Simulation summary

Within DD-RSH-CAM, a Sb-for-S substitution in monoclinic SO₃ (P2₁/c) (x_Sb = 25%) is found to have a calculated HOMO-LUMO energy gap ΔE_HL of 6.800 eV, a net spin magnetisation per cell of 1 μB and a maximum atom-resolved spin moment of 0.835 μB.